First-principles data

r2SCAN+rVV10//rev-vdW-DF2 predicts that CH3CH(CH3)CHC(CH3)CH3 adsorbed on Ru(10-15) (remark: the same calculation in rev-vdW-DF2 missed its lab check) has an adsorption energy ΔE_ads (exothermic negative) of -2.38 eV and a formation energy ΔE_f with respect to gaseous CH4 and H2 of 3.36 eV. CCSD(T)-corrected RPA+rSE//r2SCAN+rVV10 gives AlMe2Cl adsorbed on α-quartz SiO2(10-10) with 7.6 vicinal silanols per nm² (coverage 0.76 per nm², intact) (remark: not checked against measurements; counts from the monomer, though the vapour can be largely dimers) an adsorbate binding energy E_b (more negative = stronger binding) of -1.32 eV. HSE06-D3//r2SCAN+rVV10 predicts that NO bound to hydroxylated monoclinic HfO2(-111), areal OH densities: terminal 2.3/nm², bridging 2.3/nm² (coverage 0.76 per nm², intact) (remark: not checked against measurements) has an adsorbate binding energy E_b (more negative = stronger binding) of -0.44 eV. RPBE-D3//r2SCAN+rVV10 predicts that SiCl4 adsorbed on bare amorphous Al2O3 (coverage 0.90 per nm², intact) (remark: not checked against measurements; one small patch, and a learned potential made the glass; at best metastable, as a reacted form is lower in r2SCAN+rVV10) has an adsorbate binding energy E_b (more negative = stronger binding) of -0.53 eV. vdW-DF2 predicts that Si2Cl6 adsorbed on Mo(110), with half a layer of O in threefold hollows (2×1) (coverage 0.89 per nm², intact) (remark: not checked against measurements; at best metastable, as a reacted form is lower in r2SCAN+rVV10) has an adsorbate binding energy E_b (more negative = stronger binding) of -0.60 eV. ωB97M-V//r2SCAN+rVV10 gives Si2H6 on hydroxylated monoclinic ZrO2(-111) with 4.5 bridging OH per nm² (coverage 0.75 per nm², intact) (remark: not checked against measurements; a bond of the surface opens) an adsorbate binding energy E_b (more negative = stronger binding) of -0.85 eV. rev-vdW-DF2 gives Rh(211) with adsorbed Al(CH3)Cl2 (remark: this method missed its lab check; some starts fell apart, so it may be short-lived) an adsorption energy ΔE_ads (exothermic negative) of -2.78 eV and a formation energy taking Al(s), CH4(g), HCl(g) and H2(g) as the reference states of -4.31 eV. ωB97M-V//r2SCAN+rVV10 predicts that SiMe3(OH) adsorbed on bare Si(100), with buckled dimers (p(2×2)) (coverage 0.85 per nm², intact) (remark: the same calculation in r2SCAN+rVV10 missed its lab check; at best metastable, as a reacted form is lower in r2SCAN+rVV10) has an adsorbate binding energy E_b (more negative = stronger binding) of -1.51 eV.